Relaxed structures from a DFT study of a C vacancy near the interface of SiO2 on the polar faces of 4H-SiC (model 3)

They can include metastable forms and reference structures, such as a clean host or a free molecule. Learned potentials proposed many of the starting structures, and made any amorphous part.

A periodic cell (C181H16O124Si238, charge -2), relaxed in HSE06:
559
Lattice="10.6704 11.089 0 -11.524 11.089 0 -0.2774 0.1456 26.3739" pbc="T T T"
C 3.303 7.443 0.536
C 4.127 4.473 0.605
C 3.7 15.576 0.612
C 2.853 18.568 0.602
C -0.963 2.999 0.743
C 1.158 5.203 0.743
C -5.574 9.639 0.699
C 5.519 9.627 0.674
C -3.473 11.865 0.691
C 7.61 11.864 0.684
C -6.484 12.601 0.722
C 4.611 12.608 0.699
C -4.384 14.836 0.697
C 6.715 14.845 0.682
C 1.965 2.171 0.764
C -1.8 5.952 0.795
C -4.779 6.703 0.768
C 6.325 6.69 0.763
C 0.342 8.151 0.762
C -2.567 8.965 0.834
C 8.523 8.966 0.822
C -8.678 10.401 0.848
C 2.432 10.392 0.806
C -11.479 11.131 0.763
C -0.372 11.121 0.764
C 1.538 13.249 0.772
C -1.382 14.082 0.758
C 0.735 16.288 0.77
C -2.218 17.039 0.803
C -0.085 19.245 0.811
Si -2.243 4.234 1.337
Si 2.871 5.722 1.261
Si -6.076 7.934 1.317
Si 5.019 7.92 1.297
Si 2.057 8.625 1.307
Si -6.9 10.874 1.305
Si 4.194 10.875 1.279
Si -1.729 12.331 1.309
Si 9.349 12.342 1.292
Si -4.774 13.099 1.334
Si 6.312 13.107 1.321
Si -7.802 13.826 1.255
Si 3.292 13.826 1.251
Si -2.665 15.313 1.342
Si -5.672 16.057 1.317
Si 5.427 16.063 1.313
Si 2.444 16.818 1.282
Si 0.732 3.487 1.351
Si -0.101 6.444 1.366
Si -3.059 7.192 1.364
Si -0.838 9.421 1.437
Si -3.898 10.169 1.393
Si 7.18 10.166 1.375
Si 0.312 14.56 1.376
Si -0.524 17.526 1.389
Si -3.488 18.277 1.358
Si 1.608 19.738 1.392
Si -1.287 20.521 1.424
Si -9.891 11.624 1.638
Si 1.221 11.589 1.649
C 2.104 8.6 3.136
C 0.751 3.488 3.236
C -2.241 4.227 3.224
C 2.892 5.71 3.162
C -0.098 6.446 3.236
C -3.079 7.202 3.239
C -6.083 7.934 3.209
C 5.023 7.927 3.183
C 7.172 10.151 3.241
C -6.916 10.877 3.214
C 4.179 10.883 3.179
C -1.77 12.337 3.224
C 9.307 12.354 3.209
C -4.782 13.096 3.216
C 6.305 13.104 3.204
C -7.794 13.838 3.175
C 3.303 13.844 3.169
C -2.661 15.307 3.23
C -5.662 16.057 3.2
C 5.434 16.062 3.198
C 2.463 16.811 3.188
C -3.501 18.292 3.238
C -0.88 9.392 3.303
C -3.904 10.148 3.261
C 0.331 14.556 3.26
C -0.519 17.53 3.268
C 1.618 19.746 3.273
C -1.341 20.502 3.295
C -9.902 11.622 3.424
C 1.216 11.578 3.44
Si 2.463 4.001 3.832
Si -3.52 5.467 3.848
Si 4.578 6.214 3.827
Si 6.718 8.421 3.85
Si 3.741 9.159 3.847
Si 5.872 11.375 3.849
Si 8.014 13.591 3.844
Si -6.079 14.335 3.827
Si 5.012 14.338 3.828
Si 2.04 15.076 3.842
Si -3.944 16.55 3.843
Si 4.161 17.297 3.84
Si 0.315 1.788 3.913
Si -0.526 4.735 3.865
Si 1.616 6.942 3.859
Si -1.364 7.678 3.898
Si -4.363 8.42 3.861
Si -7.348 9.161 3.873
Si -2.165 10.615 3.903
Si 8.88 10.642 3.878
Si -5.201 11.371 3.863
Si -8.17 12.13 3.896
Si 2.931 12.125 3.903
Si -0.079 12.826 3.94
Si -3.062 13.572 3.854
Si -0.949 15.799 3.878
Si 1.188 18.022 3.881
Si -1.796 18.77 3.888
Si 0.885 9.756 3.976
Si 0.345 20.966 3.955
C 2.459 4.022 5.73
C -3.534 5.461 5.74
C 4.567 6.231 5.717
C 1.563 7.013 5.721
C 6.696 8.426 5.739
C 3.674 9.219 5.709
C 5.882 11.386 5.739
C -3.064 13.575 5.748
C 8.011 13.596 5.739
C -6.076 14.344 5.722
C 5.027 14.358 5.724
C 2.041 15.093 5.742
C -3.949 16.555 5.736
C 4.157 17.307 5.735
C 0.324 1.784 5.789
C -0.531 4.73 5.755
C -1.434 7.635 5.772
C -4.381 8.421 5.751
C -7.359 9.174 5.764
C -2.154 10.599 5.79
C 8.869 10.64 5.766
C -5.199 11.371 5.752
C -8.187 12.137 5.778
C 2.96 12.19 5.772
C -0.058 12.812 5.814
C -0.943 15.805 5.767
C 1.181 18.039 5.771
C -1.81 18.774 5.774
C 0.334 20.987 5.824
Si 1.584 9.094 6.213
Si 2.837 5.8 6.345
Si 4.929 7.981 6.339
Si 6.295 13.109 6.346
Si -5.677 16.088 6.339
Si 0.757 3.522 6.377
Si -2.234 4.242 6.354
Si -0.09 6.479 6.365
Si -3.104 7.182 6.373
Si -6.083 7.937 6.376
Si -3.894 10.129 6.379
Si 7.145 10.145 6.361
Si -6.913 10.895 6.385
Si 4.157 10.885 6.358
Si -9.91 11.643 6.403
Si -1.768 12.331 6.394
Si 9.286 12.37 6.38
Si -4.788 13.106 6.351
Si -7.787 13.881 6.364
Si 3.33 13.876 6.374
Si 0.349 14.56 6.394
Si -2.658 15.317 6.358
Si 5.438 16.071 6.352
Si 2.458 16.808 6.38
Si -0.526 17.54 6.39
Si -3.538 18.29 6.361
Si 1.613 19.757 6.413
Si -1.384 20.498 6.411
Si -0.853 9.296 6.486
Si 1.301 11.552 6.478
C -2.232 4.252 8.238
C 2.859 5.754 8.243
C 4.977 7.955 8.236
C -4.807 13.112 8.233
C 6.287 13.112 8.231
C -7.798 13.876 8.245
C -2.659 15.338 8.239
C -5.676 16.086 8.225
C 5.428 16.079 8.24
C -3.527 18.297 8.245
C 0.755 3.521 8.269
C -0.102 6.489 8.271
C -3.099 7.203 8.261
C -6.095 7.938 8.265
C 1.963 8.742 8.258
C -3.949 10.142 8.267
C 7.146 10.144 8.252
C -6.94 10.899 8.266
C 4.147 10.901 8.256
C -9.923 11.648 8.297
C -1.808 12.368 8.271
C 9.284 12.371 8.256
C 3.303 13.876 8.261
C 0.331 14.611 8.284
C 2.45 16.819 8.272
C -0.526 17.568 8.28
C 1.602 19.768 8.301
C -1.386 20.511 8.301
C -1 9.417 8.38
C 1.178 11.69 8.377
Si -3.947 3.756 8.829
Si 6.275 6.732 8.842
Si 3.239 7.502 8.85
Si -4.38 14.852 8.823
Si 2.033 2.295 8.908
Si -0.956 3.01 8.864
Si 4.129 4.519 8.863
Si 1.166 5.261 8.893
Si -1.801 5.989 8.872
Si -4.795 6.714 8.87
Si 0.32 8.22 8.945
Si -2.673 8.916 8.944
Si 8.429 8.92 8.908
Si -5.657 9.664 8.881
Si 5.42 9.669 8.865
Si -8.645 10.408 8.912
Si 2.432 10.408 8.916
Si -0.535 11.145 8.946
Si 10.556 11.151 8.922
Si -3.515 11.872 8.861
Si 7.572 11.874 8.851
Si -6.527 12.638 8.862
Si 4.564 12.626 8.863
Si 1.61 13.389 8.943
Si -1.38 14.091 8.873
Si 3.721 15.582 8.89
Si 0.745 16.332 8.911
Si -2.239 17.073 8.871
Si 2.874 18.532 8.922
Si -0.106 19.288 8.94
C -0.957 2.998 10.745
C -3.944 3.761 10.694
C -4.791 6.72 10.748
C 6.3 6.728 10.724
C -3.53 11.863 10.735
C 7.568 11.864 10.725
C -6.541 12.634 10.747
C -4.373 14.853 10.688
C -0.123 0.072 10.834
C 2.036 2.297 10.818
C 4.129 4.504 10.761
C 1.163 5.252 10.8
C -1.789 5.991 10.764
C 3.275 7.454 10.799
C -5.666 9.658 10.768
C 5.431 9.661 10.757
C -8.652 10.414 10.806
C 2.449 10.421 10.825
C 4.557 12.633 10.753
C -1.382 14.088 10.756
C 3.71 15.589 10.785
C 0.739 16.342 10.813
C -2.217 17.081 10.757
C 2.862 18.53 10.833
C -3.079 20.001 10.823
C 0.321 8.216 10.881
C -2.667 8.905 10.859
C -0.551 11.163 10.862
C 1.615 13.402 10.854
C -0.1 19.307 10.861
Si -2.225 4.255 11.297
Si -5.231 4.992 11.299
Si -4.811 13.119 11.267
Si 6.284 13.116 11.268
Si -2.653 15.343 11.296
Si -5.665 16.088 11.278
Si 0.73 3.529 11.394
Si 2.857 5.726 11.444
Si -3.085 7.162 11.438
Si -6.082 7.926 11.383
Si 4.998 7.93 11.359
Si -3.955 10.144 11.388
Si 7.14 10.145 11.369
Si -6.935 10.902 11.38
Si 4.159 10.9 11.384
Si -9.927 11.659 11.425
Si 1.174 11.662 11.439
Si -1.865 12.388 11.426
Si 9.229 12.39 11.413
Si -7.774 13.884 11.449
Si 0.303 14.617 11.415
Si -3.518 18.256 11.413
Si -0.097 6.49 11.456
Si -9.057 8.706 11.484
Si 2.035 8.711 11.48
Si -0.961 9.442 11.516
Si 3.328 13.879 11.471
Si 2.435 16.799 11.47
Si -0.525 17.576 11.454
Si -1.386 20.535 11.501
C -2.197 4.265 13.121
C -5.248 4.997 13.114
C -4.82 13.099 13.078
C 6.282 13.096 13.08
C -2.626 15.359 13.12
C -5.68 16.091 13.095
C 5.014 7.893 13.242
C 7.132 10.12 13.247
C 0.7 3.532 13.278
C -6.077 7.893 13.259
C -3.97 10.123 13.264
C -6.917 10.897 13.265
C 4.186 10.896 13.274
C -9.927 11.692 13.31
C 1.171 11.695 13.329
C 9.175 12.402 13.342
C 0.27 14.625 13.297
C -3.509 18.207 13.341
C 2.853 5.692 13.416
C -0.071 6.498 13.381
C -3.079 7.112 13.366
C -9.024 8.736 13.422
C 2.072 8.737 13.428
C -1.927 12.407 13.356
C -7.738 13.887 13.433
C 2.428 16.779 13.434
C -0.499 17.591 13.378
C -0.954 9.473 13.485
C 3.366 13.885 13.455
C -1.378 20.562 13.464
Si 0.23 1.811 13.823
Si -2.823 2.666 13.84
Si 4.62 6.151 13.837
Si -4.364 8.362 13.833
Si 6.727 8.361 13.813
Si -5.211 11.437 13.76
Si 5.892 11.434 13.76
Si -0.198 12.899 13.838
Si -3.255 13.76 13.842
Si -0.591 4.774 13.875
Si -3.567 5.273 13.868
Si -7.249 9.174 13.95
Si 3.846 9.172 13.948
Si -8.173 12.129 13.9
Si 2.927 12.125 13.914
Si -5.887 14.407 13.862
Si 5.217 14.4 13.876
Si -1.023 15.865 13.881
Si -4.002 16.368 13.852
Si 4.199 17.239 13.85
Si 2.38 3.931 14.017
Si 1.641 7.011 14.022
Si -1.391 7.694 14.01
Si -2.33 10.675 13.993
Si 8.769 10.672 13.977
Si 1.955 15.015 14.034
Si 1.213 18.1 14.026
Si -1.825 18.786 13.995
Si -10.3 10.009 14.051
Si 0.797 10.008 14.063
C -3.939 3.738 15.088
C -4.377 14.838 15.079
O 0.086 1.88 15.438
O 6.703 8.254 15.44
O -5.092 11.662 15.377
O 6.029 11.657 15.378
O -0.891 4.841 15.511
O -6.249 5.949 15.464
O 4.843 5.939 15.453
H -1.409 7.656 15.493
O -4.398 8.261 15.46
O -8.112 11.948 15.525
O 2.991 11.943 15.54
O -0.348 12.975 15.452
O -1.326 15.94 15.518
H -1.85 18.758 15.477
O 4.228 9.143 15.582
O -6.876 9.152 15.584
O -2.655 10.691 15.629
O 8.458 10.679 15.616
O 2.043 3.65 15.655
O 1.765 7.2 15.666
O -10.093 10.261 15.7
O 1.004 10.26 15.714
O 1.617 14.739 15.67
O 1.335 18.302 15.668
H -3.933 3.73 16.172
H -4.376 14.834 16.163
Si -4.006 11.113 16.434
Si 7.112 11.097 16.434
Si 1.01 2.662 16.496
Si 5.552 8.74 16.464
Si -5.555 8.752 16.475
Si 0.581 13.752 16.509
Si -9.135 11.273 16.575
Si 1.961 11.273 16.585
Si 4.711 6.044 17.046
Si -0.582 4.894 17.091
Si -1.01 15.987 17.097
Si 4.279 17.143 17.055
Si 1.864 6.764 17.216
Si 1.435 17.86 17.218
O 6.302 9.942 17.255
O -4.813 9.96 17.262
O -9.825 12.552 17.319
O 1.27 12.553 17.328
O -3.638 12.299 17.448
O 0.004 3.44 17.497
O 0.592 5.878 17.501
O 3.18 5.885 17.48
O -5.89 7.539 17.491
O 5.224 7.525 17.479
O 7.495 12.266 17.465
O -0.421 14.537 17.507
O 0.16 16.979 17.499
O 2.746 16.975 17.477
O -8.386 10.545 17.797
O 2.706 10.551 17.811
O -6.02 15.943 17.78
O 5.072 15.954 17.784
O -1.766 5.502 18.023
O -2.188 16.587 18.041
O 1.829 7.857 18.409
O 1.408 18.946 18.418
Si -3.923 12.751 18.947
Si 7.182 12.747 18.95
O -4.471 14.27 19.008
O 6.607 14.255 18.974
Si -5.783 15.197 19.19
Si 5.303 15.185 19.181
Si -1.462 6.275 19.441
O -0.578 7.651 19.431
Si -8.499 10.533 19.409
Si 2.579 10.542 19.421
O -0.994 18.742 19.438
Si -1.884 17.371 19.454
O -7.035 14.271 19.633
O 4.047 14.261 19.617
Si 0.924 8.216 19.715
O -5.005 11.781 19.674
O 6.11 11.77 19.684
Si 0.505 19.312 19.723
O -9.918 9.833 19.837
O 1.166 9.827 19.841
O -2.525 12.642 19.756
O 8.57 12.697 19.784
O -7.248 9.614 19.898
O 3.838 9.635 19.91
O -2.911 6.688 20.005
O -8.433 12.027 20.046
O -3.334 17.804 19.995
O 2.632 12.037 20.064
O -5.094 5.208 20.317
O -5.516 16.325 20.311
O -0.678 5.178 20.354
O -1.118 16.285 20.393
O -5.212 7.856 20.518
O 5.894 7.889 20.483
Si -4.313 6.541 20.783
Si -7.662 13.269 20.752
Si 3.422 13.277 20.753
Si -4.737 17.664 20.767
Si -6.308 8.936 21.027
Si 4.787 8.942 21.019
O 1.382 7.614 21.157
O 0.953 18.723 21.174
Si -5.237 11.695 21.285
Si 5.856 11.695 21.293
Si -2.444 12.715 21.363
Si 8.627 12.784 21.391
O -5.499 10.162 21.726
O 5.586 10.165 21.738
O -6.488 12.633 21.669
O 4.601 12.635 21.659
O -8.602 14.125 21.738
O 2.506 14.16 21.741
O -1.677 3.194 21.817
Si -0.734 4.498 21.816
O -2.014 14.194 21.779
Si -1.158 15.549 21.829
O 3.834 8.111 22.009
O -7.275 8.152 22.043
O -1.411 11.654 21.986
O 9.696 11.76 22.021
O -3.909 12.325 21.957
O 7.175 12.337 21.974
O 2.808 5.676 22.061
O 2.387 16.806 22.101
Si 2.496 7.254 22.278
O -4.405 17.491 22.341
Si 2.06 18.381 22.31
O 0.703 4.138 22.425
O -3.979 6.343 22.356
O 0.291 15.26 22.448
Si 2.305 4.242 22.613
Si 1.892 15.359 22.628
O -1.439 5.569 22.776
O -1.939 16.521 22.826
O -2.283 9.56 23.286
O 8.766 9.653 23.281
Si -2.843 5.957 23.43
Si -3.298 17.082 23.436
Si -1.576 11.008 23.455
Si 9.508 11.08 23.469
O 2.07 7.555 23.841
O 1.611 18.705 23.866
O -11.216 11.052 24.131
O -0.112 11.058 24.122
O 2.708 4.17 24.19
O 2.307 15.278 24.203
O -2.487 7.226 24.337
O -2.799 18.37 24.25
Si -3.423 19.82 24.433
O -3.295 4.828 24.459
O 6.501 8.588 24.542
O -4.633 8.669 24.519
Si -3.024 8.715 24.451
O -2.511 11.845 24.453
O 8.599 11.939 24.478
O -3.882 16.087 24.532
O -6.271 15.081 24.64
O 4.87 15.252 24.615
O 4.129 6.336 24.721
O -7.12 9.115 24.71
O 4.016 9.051 24.663
O -5.163 11.146 24.707
O 5.992 11.058 24.668
O -4.259 13.546 24.68
O 6.654 13.479 24.684
O 3.648 17.498 24.769
Si 3.229 7.669 25.03
Si 3.925 4.767 25.113
Si -7.917 7.739 25.073
Si 3.501 15.916 25.125
Si 5.418 9.635 25.205
Si -5.703 9.696 25.221
Si -3.914 12.079 25.216
Si 7.161 12.063 25.213
Si -4.773 14.948 25.227
Si 6.335 14.945 25.208
Si -10.693 11.479 25.591
Si 0.406 11.489 25.586
O 1.377 1.957 25.735
O 0.93 13.063 25.742
O -2.535 9.389 25.82
O 8.58 9.398 25.812
O -9.347 10.544 25.812
O 1.769 10.579 25.771
H -1.209 3.17 26.02
H 0.823 5.335 26.02
H 6.076 6.825 26.044
H -5.042 6.855 26.048
H 0.013 8.311 26.042
H -6.754 12.729 25.999
H 4.341 12.751 25.975
H -1.617 14.247 26.035
H 0.398 16.415 26.047
H -2.061 6.111 26.081
H -2.46 17.2 26.088
H -0.364 19.401 26.088
